Q: What does HISS + transition-state theory with a kT/h prefactor give for an O vacancy near the interface of amorphous HfO2 on amorphous Al2O3 (5.0 Å into the amorphous Al2O3 from interface 1, total charge +2, reaction: H in the O vacancy + H on a nearby anion → the vacancy + H2) (remark: one path at one site in one model; the vacancy has moved by the end; not checked against measurements)?
A: The log10(k_reverse [s⁻¹]) at 125 °C, incl. ZPE is 9.4 and the log10(k_reverse [s⁻¹]) at 400 °C, incl. ZPE is 11.1.

Q: What does r²SCAN + transition-state theory with a kT/h prefactor give for an In dangling bond (backed by two P and one O) near the interface of Al2O3 on In-terminated InP(001) (0.4 Å into the InP from interface 2, the lower cation-terminated (001) face of InP against Al2O3, total charge +1, reaction: In-H + H in a bond of the channel → bare In + H2) (remark: one path at one site in one model; the bonds that change differ from those named; not checked against measurements)?
A: The log10(k_reverse [s⁻¹]) at 125 °C, incl. ZPE is -3.2 and the log10(k_reverse [s⁻¹]) at 400 °C, incl. ZPE is 3.6.

Q: What does HSE06 + transition-state theory with a kT/h prefactor give for an unsaturated bond on a Ga atom bonded to three As atoms, close to the interface of Al2O3 on In0.5Ga0.5As(110) (1.2 Å into the In0.5Ga0.5As from interface 1, the upper (110) face of In0.5Ga0.5As against Al2O3, total charge +1, reaction: Ga-H + H in a bond of the channel → bare Ga + H2) (remark: one path at one site in one model; the bonds that change differ from those named; not checked against measurements)?
A: The log10(k_reverse [s⁻¹]) at 125 °C, incl. ZPE is -2.2 and the log10(k_reverse [s⁻¹]) at 400 °C, incl. ZPE is 4.2.

Task: estimate the r²SCAN+rVV10 + transition-state theory with a kT/h prefactor result for an O vacancy near the interface of amorphous ZrO2 on amorphous Al2O3 (0.6 Å into the amorphous ZrO2 from interface 1, total charge 0, reaction: the O vacancy + H2 → 2 H on its cations) (remark: one path at one site in one model; the H2 is bound to the site; an end point may not be fully relaxed; more than one step, with one saddle converged; not checked against measurements).
Answer: log10(k_reverse [s⁻¹]) at 125 °C, incl. ZPE -0.8 and log10(k_reverse [s⁻¹]) at 400 °C, incl. ZPE 5.0

Task: estimate the HSE06+D3(BJ) + transition-state theory with a kT/h prefactor result for a regular Al-O bond near the interface of amorphous Al2O3 on SnO(001) (0.4 Å into the amorphous Al2O3 from interface 1, total charge 0, reaction: Al-O + H2 → Al-H + H-O) (remark: one path at one site in one model; an end point may not be fully relaxed; may include a change elsewhere in the stack; the products have a lower arrangement; not checked against measurements).
Answer: log10(k_reverse [s⁻¹]) at 125 °C, incl. ZPE 9.2 and log10(k_reverse [s⁻¹]) at 400 °C, incl. ZPE 10.9

Q: What does HISS + transition-state theory with a kT/h prefactor give for a threefold-coordinated Ga with a dangling bond, bonded to two Sb and one O, near the interface of Al2O3 on the Ga-terminated GaSb(001) surface (0.2 Å into the GaSb from interface 1, the upper cation-terminated (001) face of GaSb against Al2O3, total charge 0, reaction: Ga• + H2O → Ga-OH + H) (remark: one path at one site in one model; the released atom ends up bonded, not free; more than one step, with one saddle converged; the products have a lower arrangement; not checked against measurements)?
A: The log10(k_reverse [s⁻¹]) at 125 °C, incl. ZPE is 0.0 and the log10(k_reverse [s⁻¹]) at 400 °C, incl. ZPE is 5.5.

Q: What does HISS + transition-state theory with a kT/h prefactor give for an intact N site in the near-interface region of Si4O5N2 on Si(001) (0.1 Å into the amorphous Si4O5N2 from interface 2, total charge +1, reaction: H in a bond of the channel → H on the interface's N) (remark: one path at one site in one model; not checked against measurements)?
A: The log10(k_reverse [s⁻¹]) at 125 °C, incl. ZPE is -12.3 and the log10(k_reverse [s⁻¹]) at 400 °C, incl. ZPE is -1.8.

Task: estimate the r²SCAN + transition-state theory with a kT/h prefactor result for a Si dangling bond (backed by three Si, a model of the Pb1 centre) near the interface of SiO2 on (001) silicon (model 2) (1.1 Å into the Si from interface 2, total charge 0, reaction: Si• + HF → Si-F + H) (remark: one path at one site in one model; the released atom ends up bonded, not free; an end point may not be fully relaxed; the products have a lower arrangement; not checked against measurements).
Answer: log10(k_reverse [s⁻¹]) at 125 °C, incl. ZPE -4.7 and log10(k_reverse [s⁻¹]) at 400 °C, incl. ZPE 2.7